First-principles data

Within DFT (PBEsol), Cu₅Ir (No. 123) is found to have a near-Fermi-level density of states (DOS, window half-width ≈ 0.2 eV) of 0.640 states/eV per atom.